Calculated properties

Q: What does r2SCAN meta-GGA give for ordered Ga0.5Al0.5As0.5Sb0.5 (space group P3m1, #156) (lattice fixed to that of GaAlPSb)?
A: The mean nearest-neighbour distance is 2.479 Å and the mean distance between the arsenic site and the 4 closest atoms is 2.472 Å.

Task: estimate the r2SCAN meta-GGA result for NiInSn (space group P4mm, #99) (under 4 GPa pressure) (remark: doubtful).
Answer: average DOS within approximately ±0.2 eV of the Fermi level 0.337 states/eV per atom

Task: estimate the DFT-LDA result for TiNbPt3Al3 (space group Pmm2) (remark: doubtful: it includes the strain energy of another functional's geometry).
Answer: formation energy per atom -0.7 eV atom⁻¹

Q: What does rSCAN give for Ge3SeTe2 (space group P3m1)?
A: The volume per atom is 27 Å3/atom.